Crystal, System, Theory, Remark, Vertical level above valence band of Si (charge 0 to +1) [eV], Relaxation energy after the vertical transition (charge 0 to +1) [eV], Mass-weighted displacement ΔQ between the charge states (+1/0) [amu^½ Å]
interstitial H in the SiO2/Si(110) interface region, "interface 1, 1.5 Å deep in Si, 2 bonded Si neighbours when charged +1, 1 when charged -1", HSE06, one site in one model; one charge is only metastable; this method missed its lab check; includes rebonding, 0.42, 0.88, 3.4